DFT-r2SCAN gives HfTa2Nb3N6 (space group P-6m2) a calculated energy band gap of 0.00 eV.
LDA+SOC predicts that In₃P₂ (space group R3̄m, no. 166) has a calculated energy band gap of 0.00 eV.